DFT results

[LDA on r2SCAN+rVV10 geometries] a free-standing (011) film of 5 cation layers cut from monoclinic (P21/c) HfO2, bare (remark: not checked against measurements): γ_surf (mean of both faces) = 2.04 J m⁻², energy with respect to the bulk monoclinic (P21/c) phase = 947.8 meV per cation, absolute electrostatic potential energy difference between the vacuum regions on either side of the slab = 0.55 eV
[one-shot HSE06 on r2SCAN+rVV10 orbitals and geometries] a free-standing (010) film of 5 cation layers cut from antipolar orthorhombic (Pbca) Hf0.5Zr0.5O2, indexed on a 10.0 × 5.2 × 5.1 Å cell, Hf and Zr in alternate planes, bare (remark: not checked against measurements): γ_surf (mean of both faces) = 1.66 J m⁻², energy with respect to the bulk monoclinic (P21/c) phase = 579.0 meV per cation, relative energy of the parent bulk polymorph, referenced to bulk monoclinic P21/c = 54.8 meV per cation